Formula; Symmetry; Case; Functional; Remark; Formation energy [eV]
SrZrPd2Sb2; R3m; neutral Zr vacancy, 24-atom cell, from the pure elements; DFT-r2SCAN; doubtful: it includes the strain energy of another functional's geometry; 3.20
Hf2TaNbC4; P2/m, no. 10; neutral Hf-on-Nb antisite (Hf(Nb)), 32-atom cell, chemical potentials of the pure elements; DFT-PBE; -; -0.78
Si3CGe2; P3m1, no. 156; neutral Ge-site vacancy (V(Ge)) (site 2 of 2), 24-atom cell, chemical potentials of the pure elements; AM05; doubtful: it includes the strain energy of another functional's geometry; 1.36
magnesium chloride (MgCl2); P42/mnm, no. 136; neutral interstitial Mg (Mg(i)), in-plane strain: -1% biaxial, plane: (001), cell size: 24 atoms, μ_Mg at the Mg-rich limit; DFT-r2SCAN; doubtful: it includes the strain energy of another functional's geometry; 3.23
barium iron niobate (Ba2FeNbO6); Amm2, no. 38; neutral interstitial Nb (Nb(i)), 30-atom cell, chemical potentials of the pure elements; DFT-PBE; not the ground state; 0.31
Ga2NbSbO8; Cm, no. 8; neutral Ga-site vacancy (V(Ga)) (site 2 of 2), 36-atom cell, chemical potentials of the pure elements; DFT (LDA); doubtful: it includes the strain energy of another functional's geometry; 9.96
Ga2AlP2As; P3m1, no. 156; neutral Al-site vacancy (V(Al)), 24-atom cell, chemical potentials of the pure elements; DFT-PBE; doubtful: it includes the strain energy of another functional's geometry; 3.07
SnSi3; Pmn21, no. 31; neutral Si-site vacancy (V(Si)) (next to 4 Si), supercell size: 32 atoms, chemical potential limit: Sn-rich; DFT (LDA); doubtful: it includes the strain energy of another functional's geometry; 2.44
VCoNiSi3; R3m, no. 160; neutral Si-on-Co antisite (Si(Co)) (next to 7 Si and 1 V), 36-atom cell, chemical potentials of the pure elements; DFT-r2SCAN; -; 2.71
WMoS2Se2; P3m1, no. 156; neutral interstitial O atom (O(i)), 36-atom cell, chemical potentials of the pure elements; r2SCAN+D3(BJ); -; 0.09
KNi2Se2; I4/mmm, no. 139; neutral Ni-site vacancy (V(Ni)), 25-atom cell, chemical potentials of the pure elements; DFT-PBEsol; -; 0.34
Co2Ni3Al5; Cmmm; neutral Al-on-Ni antisite (site 1 of 2), 40-atom cell, from the pure elements; DFT-PBEsol; -; 1.68
Nb2AsP; Imm2, no. 44; neutral P-on-As antisite (P(As)), +2% equibiaxial strain parallel to (001) ({001} of the underlying tetragonal lattice), 36-atom simulation cell, pure elements as reservoirs; DFT-r2SCAN; -; -0.48
HfTiC2; P4/mmm, no. 123; neutral Ti-site vacancy (V(Ti)), 32-atom cell, chemical potentials of the pure elements; DFT-r2SCAN; -; 8.76
Nb2CP MAX phase; -; neutral Nb-site vacancy (V(Nb)), 32-atom cell, chemical potentials of the pure elements; DFT-r2SCAN; -; 3.65
Ta2NbC3; Immm, no. 71; neutral Nb-site vacancy (V(Nb)), 30-atom cell, chemical potentials of the pure elements; DFT-PBE; -; 3.77
α-titanium nitride iodide; -; neutral I-on-Ti antisite defect, 24-atom cell, μi = μi(pure element); MACE-MPA-0 (machine-learned potential); doubtful: it includes the strain energy of another functional's geometry; 8.87
LiSb; P4/mmm, no. 123; neutral Sb-site vacancy (V(Sb)), supercell size: 32 atoms, chemical potential limit: Li-rich; PET-MAD-S 1.6 (machine-learned potential); -; -0.40
chalcopyrite silver gallium sulfide; I-42d, no. 122; neutral Ag-on-Ga antisite (Ag(Ga)), 32-atom cell, chemical potentials of the pure elements; PET-OMat-S+D3(BJ) (machine-learned potential); -; 2.88
HfZrO4; P-4m2; neutral Zr vacancy, 24-atom cell, from the pure elements; MACE-MPA-0+D3(BJ) (machine-learned potential); -; 16.14
TiVP4O14; P1; neutral V-on-P antisite (site 2 of 4), 40-atom cell, from the pure elements; DFT-PBE; -; -0.27
1T-palladium ditelluride; -; neutral interstitial O atom (O(i)), supercell size: 27 atoms, chemical potential limit: Pd-rich; DFT-PBEsol; -; 0.07
Ba2ZrSnO6; Fm-3m, no. 225; neutral O-site vacancy (V(O)), 40-atom cell, chemical potentials of the pure elements; MACE-MPA-0+D3(BJ) (machine-learned potential); -; 4.95
Mg3Zn5O8; P3m1, no. 156; neutral O-site vacancy (V(O)) (site 7 of 8), 48-atom cell, chemical potentials of the pure elements; MACE-MPA-0 (machine-learned potential); -; 4.22
NaCl-type tin telluride; -; neutral Te-on-Sn antisite (Te(Sn)), supercell size: 32 atoms, chemical potential limit: Sn-rich; PET-MAD-S 1.6 (machine-learned potential); -; 1.76
IrCo2; Immm, no. 71; neutral Ir-site vacancy (V(Ir)), in-plane strain: +4.5% biaxial, plane: (010), cell size: 24 atoms, μ_Co at the Co-rich limit; DFT-PBE; -; 2.20
Ge2Si; P3m1; neutral Ge vacancy (next to 1 Ge and 3 Si), 24-atom cell, Ge-rich; DFT (LDA); doubtful: it includes the strain energy of another functional's geometry; 2.63
GaBAs2; R3m; neutral As-on-Ga antisite, 28-atom cell, from the pure elements; DFT-r2SCAN; -; 2.38
BaSrNb2O6; P4/mmm, no. 123; neutral interstitial Sr (Sr(i)), 30-atom cell, chemical potentials of the pure elements; SevenNet-l3i5 (machine-learned potential); -; 6.46
δ′-niobium nitride; P63/mmc, no. 194; neutral Nb-site vacancy (V(Nb)), supercell size: 36 atoms, chemical potential limit: N-rich; WC; doubtful: it includes the strain energy of another functional's geometry; -0.74
Sn2SSe; Pmn21; neutral S-on-Se antisite, 32-atom cell, from the pure elements; r2SCAN+rVV10; -; -0.20
TaWMoP3; P3m1, no. 156; neutral P-site vacancy (V(P)) (next to 3 Mo and 3 Ta), 24-atom cell, chemical potentials of the pure elements; PET-OMat-S (machine-learned potential); -; 3.43